First-principles data

When a surface Co atom (bonded to H and 9 Co; level with the adsorbate-free surface's top heavy atom; one of 3 alike) beside reacted HBr (split into Br (on Co) and H (on Co)) on bare Co(0001) surface (coverage 1.19 × 10¹⁴ cm⁻²) is calculated with RPBE ΔSCF on r2SCAN+rVV10 geometries (remark: its calibration, in a metal, may not carry over; other products may be lower; about the mean of a spin-split line), the Co 2p3/2 core-level binding energy relative to E_F (calibrated against one experimental peak) is 778.15 eV.
We ran r2SCAN ΔSCF on r2SCAN+rVV10 geometries on a surface Co atom (bonded to H and 7 Si; 0.6 Å below the adsorbate-free surface's top heavy atom) beside reacted SiH3(NiPr2) (split into C6H16NSi (on Co and Si) and H (on Co and Si)) on adsorbate-free CoSi2(111) cut to expose an intact Si-Co-Si sandwich layer (coverage 0.91 × 10¹⁴ cm⁻²) (remark: its lab check passed, but had no case like this; its calibration, in a metal, may not carry over; other products may be lower) and found that its Co 2p3/2 core-level binding energy relative to E_F (calibrated against one experimental peak) is 778.48 eV.